First-principles data

* bare Cu(111) surface, H2 adsorbed on a full inhibitor layer of isopropanol (bound by iPrOH → C3H7O* + ½ H2; 3.4 per nm²), A = 1.48 nm² per cell: r²SCAN+rVV10 shortest distance from the molecule's H to the surface's Cu 2.95 Å, net Bader charge of the adsorbed molecule -0.02 e